Compound & Space group & Theory & Volume [Å³/atom] \\
\hline
Cd2MgZn3S6 & Pm & GGA-PBEsol & 21.6 \\